r²SCAN molecular dynamics gives the recoil ejection of C from the surface of bare 4H-SiC(11-20) (single recoil event of 10.97 eV, outermost C knocked outward at 0° to the surface normal, 3 C-Si bonds to the substrate, 1.07 nm² supercell at 0 K) a magnetic moment within the C's atomic spheres (at 4.13 fs) of 0.00 μB, a magnetic moment within the C's atomic spheres (at 8.68 fs) of 0.00 μB, a magnetic moment within the C's atomic spheres (at 13.15 fs) of 0.00 μB, a magnetic moment within the C's atomic spheres (at 19.85 fs) of 0.80 μB, a magnetic moment within the C's atomic spheres (at 27.96 fs) of 0.88 μB and a magnetic moment within the C's atomic spheres (at 39.42 fs) of 0.95 μB.

r²SCAN molecular dynamics predicts that the recoil ejection of C from the surface of clean TiC(100) (single recoil event of 9.722 eV, outermost C knocked outward at 0° to the surface normal, 5 C-Ti bonds to the substrate, 0.75 nm² supercell at 0 K) has a magnetic moment within the C's atomic spheres (at 4.38 fs) of 0.00 μB, a magnetic moment within the C's atomic spheres (at 9.17 fs) of 0.00 μB, a magnetic moment within the C's atomic spheres (at 13.88 fs) of 0.77 μB, a magnetic moment within the C's atomic spheres (at 20.71 fs) of 1.00 μB, a magnetic moment within the C's atomic spheres (at 28.97 fs) of 1.05 μB and a magnetic moment within the C's atomic spheres (at 37.34 fs) of 1.06 μB.